Computed values

According to DFT (LDA), BiAs3S2Te4 (space group R3m) has a formation energy per atom of -0.10 eV per atom.